Simulation summary

Q: What does r2SCAN+rVV10 give for Ag2 Se4 V1 [#111]?
A: The density of electronic states at εF is 0.52 per eV per atom.